Calculated properties

crystal & system & theory & remark & E$_{upright}$/heaped − E$_{flat}$ [eV] \\
\hline
4-atom Sb nanocluster on a single-layer 1T-SnS$_2$ nanosheet & no chemical reaction with the support & HSE06+D3(BJ)//r2SCAN+rVV10 & the same calculation in r2SCAN+rVV10 missed its lab check; the flat form isn't level & -1.57 \\
Sn4/Pt(111) & no chemical reaction with the support & DFT (PBEsol) & the same calculation in r2SCAN+rVV10 missed its lab check & 2.28 \\
W_4 on clean monoclinic ZrO$_2$($\bar{1}$11) & no chemical reaction with the support & DFT (PBEsol) & the same calculation in r2SCAN+rVV10 missed its lab check & 0.03 \\
6-atom Ni cluster on TiN(111) capped by 1 ML F occupying the N sites of the following layer & no chemical reaction with the support & r2SCAN+rVV10 & this method missed its lab check; a larger cell may hold a lower, longer shape; rests on an intact structure that is metastable against reacting with the surface; an idealized termination; the flat form isn't level & -1.07 \\
Ni_4/CH$_3$–Si(111) (one CH$_3$ on each top-layer Si atom) & no chemical reaction with the support & DFT (PBEsol) & the same calculation in r2SCAN+rVV10 missed its lab check; an atom lies within the surface; the lowest form lies wholly beneath the top layer; the flat form isn't level & 0.21 \\
2-atom Zn nanocluster on β-Si$_3$N$_4$(10$\bar{1}$0) whose surface holds 4.5 NH$_2$ and 4.5 NH per nm² & no chemical reaction with the support & DFT (PBEsol) & the same calculation in r2SCAN+rVV10 missed its lab check & 0.09 \\
cluster of 2 Ti atoms on α-cristobalite SiO$_2$(101) terminated by 2.4 OSi(CH3)3 and 2.4 OH groups per square nanometer & no chemical reaction with the support & HSE06+D3(BJ)//r2SCAN+rVV10 & the same calculation in r2SCAN+rVV10 missed its lab check; may include a change of the surface itself; an atom lies within the surface; rests on an intact structure that is metastable against reacting with the surface; the flat form may be barely stable, or a saddle & 1.00 \\
Sn_3/θ-TaN(0001) with 1 ML NH occupying the next N sites & no chemical reaction with the support & RPBE & the same calculation in r2SCAN+rVV10 missed its lab check; an idealized termination & -0.17 \\
Zn5/Ir(111) & no chemical reaction with the support & DFT (PBEsol) & the same calculation in r2SCAN+rVV10 missed its lab check & 0.59 \\
ruthenium cluster (n = 5) on a monolayer MoTe$_2$ support & no chemical reaction with the support & r2SCAN+rVV10 & this method missed its lab check; rests on an intact structure that is metastable against reacting with the surface; the flat form isn't level & -0.99 \\
Sb_5 adsorbed on the (2×2) O(hcp)/Ru(0001) surface at 0.25 ML O coverage & no chemical reaction with the support & DFT (PBEsol) & the same calculation in r2SCAN+rVV10 missed its lab check & 2.11 \\
a 6-atom Ag cluster on hydroxylated monoclinic HfO2(-111), with 2.3 terminal OH and 2.3 bridging OH per nm² & unreacted with the surface & r2SCAN+rVV10 & this method missed its lab check & -0.30 \\
Fe_4 on clean GaN(10$\bar{1}$0) & no chemical reaction with the support & rev-vdW-DF2 & the same calculation in r2SCAN+rVV10 missed its lab check; rests on an intact structure that is metastable against reacting with the surface; the flat form isn't level & 0.07 \\
adsorbed Ni5 cluster on otherwise adsorbate-free wurtzite ZnO(10$\bar{1}$0) & no chemical reaction with the support & DFT (PBEsol) & the same calculation in r2SCAN+rVV10 missed its lab check & -0.46 \\
Co_5 on clean monoclinic WO$_3$(001) & no chemical reaction with the support & DFT (PBEsol) & the same calculation in r2SCAN+rVV10 missed its lab check; an atom lies within the surface; the flat form isn't level & -0.55 \\